rhombohedral NdV16Ga12 (space group No. 160)
functional: DFT-PBE
remark: 4f levels left out
theoretical gap between occupied and unoccupied bands at the sampled k-points (may overestimate the band gap, reported as 0 below 0.1 eV): 0.00 eV

orthorhombic SrMnOF4 (space group No. 43)
functional: PBE+U
theoretical gap between occupied and unoccupied bands at the sampled k-points (may overestimate the band gap, reported as 0 below 0.1 eV): 1.39 eV

orthorhombic Gd6Ru2Ga (space group No. 71)
functional: PBE+U
theoretical gap between occupied and unoccupied bands at the sampled k-points (may overestimate the band gap, reported as 0 below 0.1 eV): 0.00 eV

monoclinic YFeGe2O7 (space group No. 12)
functional: PBE+U
theoretical gap between occupied and unoccupied bands at the sampled k-points (may overestimate the band gap, reported as 0 below 0.1 eV): 2.98 eV